Simulation summary

Formula  System  Method  Remark  Result
dried amorphous SiO2, with strained, exposed Si and 1.4 free OH per nm²  Si atom (in C2H8NSi; bonded to 2 H and N, and to O of the surface) of reacted SiH3(NMe2) (split into C2H8NSi (on O) and H (on Si)), coverage 0.69 per nm²  HSE06 ΔSCF on r2SCAN+rVV10 geometries  not checked against measurements; one small patch, and a learned potential made the glass; the surface is metastable, as it has a lower form; other products may be lower  core-level Si 2p3/2 binding-energy shift (relative to Si bonded to 3 H and N in gaseous SiH3(NMe2)) 0.61 eV
substitutional Fe on the N site (Fe_N) in freestanding monolayer h-BN  -  dielectric-dependent range-separated hybrid r2SCAN  the conduction band edge is a weakly bound state; such values missed their lab check  transition level below conduction band (+2/+1) 7.76 eV; transition level below conduction band (+1/0) 4.65 eV; transition level below conduction band (0/-1) 1.90 eV